First-principles data

We ran RPBE ΔSCF on r²SCAN+rVV10 geometries on a surface W atom (bonded to 10 W, and to Al of the adsorbate; level with the adsorbate-free surface's top heavy atom; W-W 2.65 to 3.27 Å, W-adsorbate Al 2.66 Å; one of 2 alike) beside the adsorbed product of the step AlCl3 → AlCl2* + Cl* on uncovered (110) face of tungsten (adsorption density 0.88 nm⁻²) (remark: its lab check passed, but had no case like this; the product may have lower forms) and found that its E_B(W 4f7/2) (E_F = 0, calibrated to one experimental line) is 30.91 eV and its W 4f7/2 BE shift from the substrate signal is -0.48 eV.